Calculated properties

LiAlMo2O8 in P-1, holes; r2SCAN+SOC (remark: The holes are so heavy that they may hop rather than move in bands, which the calculation assumes); highest power factor normalised by the relaxation time at 300 K: 8.6 ×10¹⁰ W/(m K² s); highest power factor normalised by the relaxation time at 600 K: 11 ×10¹⁰ W/(m K² s); highest power factor normalised by the relaxation time at 900 K: 11 ×10¹⁰ W/(m K² s)
AgHgSbSe2 in P21/m, monoclinic, n-type carriers; r2SCAN+SOC (remark: The undoped crystal's own electrons and holes change the coefficient by 10 μV/K or more up to 10¹⁸ per cm³ at 300 K, up to 10¹⁹ at 600 K and up to 10²⁰ at 900 K, and the second set's often at heavier doping and lower temperature too. Those values hang on the gap, and on giving electrons and holes the same relaxation time. r2SCAN usually makes a gap too narrow. HSE06 gives these bands a gap of 0.33 eV); highest power factor normalised by the relaxation time at 300 K: 52 ×10¹⁰ W/(m K² s); highest power factor normalised by the relaxation time at 600 K: 88 ×10¹⁰ W/(m K² s); highest power factor normalised by the relaxation time at 900 K: 110 ×10¹⁰ W/(m K² s)
K2PdC2 in P-3m1, trigonal, p-type carriers; r2SCAN+SOC; highest power factor normalised by the relaxation time at 300 K: 58 ×10¹⁰ W/(m K² s); highest power factor normalised by the relaxation time at 600 K: 110 ×10¹⁰ W/(m K² s); highest power factor normalised by the relaxation time at 900 K: 140 ×10¹⁰ W/(m K² s)
Ag2CdSnS4 in Pc, holes; HSE06+SOC; max. power factor/τ (Seebeck magnitude ≥ 100 μV/K, T = 300 K): 10 ×10¹⁰ W/(m K² s)
Ga4SbAs3 in P-43m, cubic, n-type carriers; HSE06+SOC; highest power factor normalised by the relaxation time at 300 K: 3.5 ×10¹⁰ W/(m K² s); highest power factor normalised by the relaxation time at 600 K: 13 ×10¹⁰ W/(m K² s); highest power factor normalised by the relaxation time at 900 K: 30 ×10¹⁰ W/(m K² s)
SrAgBi in P63/mmc, hexagonal, n-type carriers; r2SCAN+SOC (remark: The undoped crystal's own electrons and holes change the coefficient by 10 μV/K or more up to 10²⁰ per cm³ at 300 K, up to 10²⁰ at 600 K and up to 10²⁰ at 900 K, and the second set's often at heavier doping and lower temperature too. Those values hang on the overlap, and on giving electrons and holes the same relaxation time. r2SCAN can close a real gap); highest power factor normalised by the relaxation time at 300 K: 17 ×10¹⁰ W/(m K² s); highest power factor normalised by the relaxation time at 600 K: 45 ×10¹⁰ W/(m K² s); highest power factor normalised by the relaxation time at 900 K: 72 ×10¹⁰ W/(m K² s)
Sr5Sb3F in I4/mcm, tetragonal, n-type carriers; HSE06+SOC; max. power factor/τ (Seebeck magnitude ≥ 100 μV/K, T = 300 K): 9.7 ×10¹⁰ W/(m K² s)
BaV2O6 in P-31m, trigonal, p-type carriers; HSE06+SOC; highest power factor normalised by the relaxation time at 300 K: 8.4 ×10¹⁰ W/(m K² s); highest power factor normalised by the relaxation time at 600 K: 24 ×10¹⁰ W/(m K² s); highest power factor normalised by the relaxation time at 900 K: 36 ×10¹⁰ W/(m K² s)
RbAu(SO4)2 in P-1, triclinic, n-type carriers; HSE06+SOC (remark: The electrons are so heavy that they may hop rather than move in bands, which the calculation assumes); highest power factor normalised by the relaxation time at 300 K: 5.1 ×10¹⁰ W/(m K² s); highest power factor normalised by the relaxation time at 600 K: 3.8 ×10¹⁰ W/(m K² s); highest power factor normalised by the relaxation time at 900 K: 2.8 ×10¹⁰ W/(m K² s)
Sr2Al2GeO7 in P21, monoclinic, n-type carriers; r2SCAN+SOC; highest power factor normalised by the relaxation time at 300 K: 2.8 ×10¹⁰ W/(m K² s); highest power factor normalised by the relaxation time at 600 K: 7.6 ×10¹⁰ W/(m K² s); highest power factor normalised by the relaxation time at 900 K: 14 ×10¹⁰ W/(m K² s)
Ba2Ag2HfSe5 in C2/m, monoclinic, n-type carriers; r2SCAN+SOC (remark: The undoped crystal's own electrons and holes change the coefficient by 10 μV/K or more up to 10¹⁸ per cm³ at 600 K and up to 10¹⁹ at 900 K, and the second set's often at heavier doping and lower temperature too. Those values hang on the gap, and on giving electrons and holes the same relaxation time. r2SCAN usually makes a gap too narrow. HSE06 gives these bands a gap of 0.85 eV); highest power factor normalised by the relaxation time at 300 K: 5.9 ×10¹⁰ W/(m K² s); highest power factor normalised by the relaxation time at 600 K: 15 ×10¹⁰ W/(m K² s); highest power factor normalised by the relaxation time at 900 K: 22 ×10¹⁰ W/(m K² s)
Cu2CdSnTeSe3 in Cm, monoclinic, n-type carriers; HSE06+SOC; max. power factor/τ (Seebeck magnitude ≥ 100 μV/K, T = 300 K): 1.1 ×10¹⁰ W/(m K² s); max. power factor/τ (Seebeck magnitude ≥ 100 μV/K, T = 600 K): 4.9 ×10¹⁰ W/(m K² s); max. power factor/τ (Seebeck magnitude ≥ 100 μV/K, T = 900 K): 14 ×10¹⁰ W/(m K² s)